{"formula": "Hf2(CN2)N2", "sg": "P-3m1", "case": "temperature: 300", "xc": "PET-OMAD, anharmonic (SCPH), static frequency at 300 K, on a structure that the potential relaxed and DFT didn't", "static frequency of the lowest optical mode at Γ at 300 K by SCPH in a learned potential [cm⁻¹]": 113}
{"formula": "BiScS3", "sg": "R3c", "case": "(11-26) surface", "xc": "r²SCAN+rVV10", "surface energy [J/m²]": 0.71}
{"formula": "Y2B3C2", "sg": "Cmmm, no. 65", "xc": "DFT (LDA)", "magnetic moment [μB per atom]": 0.00}
{"formula": "Si3AsTe6", "sg": "P2_1/m, no. 11", "xc": "r²SCAN+rVV10", "magnetic moment [μB per atom]": 0.00}